With r²SCAN, we obtain for Al2Ru2CoHf (space group #164) a signed spin polarisation of the current (majority +, minority −) of 0.00 %, a ħω_p (minimum over directions) of 3.59 eV, a largest principal value of the plasma frequency tensor of 4.11 eV, a bulk resistivity times mean free path, ρ_0λ of 16.5 10⁻¹⁶ Ω m², a resistivity × electron MFP, best axis of 15.0 10⁻¹⁶ Ω m² and a ρ_0λ along the worst transport axis of 20.8 10⁻¹⁶ Ω m². Calculations on La3Sb2Se3 (space group #11) with r²SCAN yield a theoretical E_gap of 0.00 eV.